compound; system; theory; d(C–H) at the transition state for the bond being cleaved [angstrom]; imaginary frequency of the transition state (magnitude, rigid slab) [cm⁻¹]; total net Bader charge of the adsorbed species in the TS geometry [e]; ΔZPE‡ (forward) [eV]
reaction Ru(cymene)(chd)* → Ru(cyclo[CH2CHCHCHCHCH])(cymene)* + H* on Ru(0001) precovered with 0.6 cymene per nm²; 1.59 nm² cell, chd: 1,3-cyclohexadiene, cymene: p-cymene; rev-vdW-DF2; 1.57; 856; -0.15; -0.10